First-principles data

CsCl-type AlCo by DFT-PBEsol (remark: doubtful: the cell and its end members may not have kept one structure) → mixing energy relative to Al and Co in the Fm-3m structure -618.1 meV/atom